DFT results

- W2MoN3 (Amm2): MACE-MPA-0 (machine-learned potential) ΔH$_{f}$ -0.31 eV atom⁻¹